First-principles data

compound  symmetry  method  result
Sc2CoPtGa4  Amm2, no. 38  r²SCAN  sizes of spin moments (with spin-orbit coupling, Co) 0.53 μB
CoPt14Zn  Amm2  r²SCAN  sizes of spin moments (with spin-orbit coupling, Co) 2.29 μB
LiCuSbO4  Imma, no. 74  r²SCAN  sizes of spin moments (with spin-orbit coupling, Cu) 0.67 μB; net spin moment (with spin-orbit coupling) 1.00 μB per formula unit
Ba4GdPt3O12  C2/m, no. 12  r²SCAN  sizes of spin moments (with spin-orbit coupling, Gd) 6.78 μB; net spin moment (with spin-orbit coupling) 6.33 μB per formula unit
HfCuAu  P4/mmm, no. 123  r²SCAN  sizes of spin moments (with spin-orbit coupling, Hf) 0.13 μB
TlCuMnCl6  C2  r2SCAN+U+rVV10  sizes of spin moments (with spin-orbit coupling, Cu) 0.57 μB; sizes of spin moments (with spin-orbit coupling, Mn) 3.81 μB; net spin moment (with spin-orbit coupling) 5.00 μB per formula unit
Rb2NaPuCl6  P2_1/c, no. 14  r2SCAN+rVV10  sizes of spin moments (with spin-orbit coupling, Pu) 4.54 μB; net spin moment (with spin-orbit coupling) 4.86 μB per formula unit
Li2Ba3UO6  C2/m, no. 12  r2SCAN+U  sizes of spin moments (with spin-orbit coupling, U) 0.84 μB
TaMnGe  P-62m, no. 189  r²SCAN  sizes of spin moments (with spin-orbit coupling, Mn) 2.95 μB; net spin moment (with spin-orbit coupling) 0.82 μB per formula unit
K3Y2PuS6  C2/m  r2SCAN+rVV10  sizes of spin moments (with spin-orbit coupling, Pu) 4.55 μB; net spin moment (with spin-orbit coupling) 4.86 μB per formula unit
Rb2NiNp3O12  R-3m  r²SCAN  sizes of spin moments (with spin-orbit coupling, Ni) 1.58 μB; net spin moment (with spin-orbit coupling) 2.94 μB per formula unit
Pa3UO8  R-3m, no. 166  r²SCAN  sizes of spin moments (with spin-orbit coupling, Pa) 0.38 μB; sizes of spin moments (with spin-orbit coupling, U) 1.98 μB; net spin moment (with spin-orbit coupling) 3.99 μB per formula unit
Rb2TlFeCl6  R-3m, no. 166  r2SCAN+U+rVV10  sizes of spin moments (with spin-orbit coupling, Fe) 4.02 μB
Ni2Pt8Cu  C2/m  r²SCAN  sizes of spin moments (with spin-orbit coupling, Ni) 1.04 μB; sizes of spin moments (with spin-orbit coupling, Pt) 0.20 μB; net spin moment (with spin-orbit coupling) 3.51 μB per formula unit
AgFe2I6Cl2  P-3, no. 147  r2SCAN+U+rVV10  sizes of spin moments (with spin-orbit coupling, Fe) 3.66 μB; sizes of spin moments (with spin-orbit coupling, Cl) 0.17 μB; net spin moment (with spin-orbit coupling) 9.03 μB per formula unit
ScVSbO6  C2/c, no. 15  r2SCAN+U  sizes of spin moments (with spin-orbit coupling, V) 0.80 μB; net spin moment (with spin-orbit coupling) 1.00 μB per formula unit
MnPa2Se6  P2_1/c, no. 14  r²SCAN  sizes of spin moments (with spin-orbit coupling, Mn) 4.06 μB; sizes of spin moments (with spin-orbit coupling, Pa) 0.26 μB; net spin moment (with spin-orbit coupling) 4.91 μB per formula unit
PbGdF5  C2/c, no. 15  r²SCAN  sizes of spin moments (with spin-orbit coupling, Gd) 6.84 μB; net spin moment (with spin-orbit coupling) 6.97 μB per formula unit
Cs3Pu2ZrTe6  C2/m, no. 12  r2SCAN+rVV10  sizes of spin moments (with spin-orbit coupling, Pu) 4.91 μB; sizes of spin moments (with spin-orbit coupling, Zr) 0.34 μB
Li3ScU2S6  C2/m, no. 12  r²SCAN  sizes of spin moments (with spin-orbit coupling, Sc) 0.17 μB; sizes of spin moments (with spin-orbit coupling, U) 2.32 μB; net spin moment (with spin-orbit coupling) 5.77 μB per formula unit
Fe2Pt  Immm, no. 71  r²SCAN  sizes of spin moments (with spin-orbit coupling, Fe) 3.12 μB; sizes of spin moments (with spin-orbit coupling, Pt) 0.43 μB; net spin moment (with spin-orbit coupling) 6.43 μB per formula unit
Hf2TiAgN  P4/mmm, no. 123  r²SCAN  sizes of spin moments (with spin-orbit coupling, Ti) 0.41 μB
RbNaNpCl5  C2/c, no. 15  r2SCAN+U  sizes of spin moments (with spin-orbit coupling, Np) 3.58 μB; net spin moment (with spin-orbit coupling) 3.88 μB per formula unit
K3Ca2HfO6  C2/m, no. 12  r²SCAN  sizes of spin moments (with spin-orbit coupling, O) 0.16 μB; net spin moment (with spin-orbit coupling) 0.99 μB per formula unit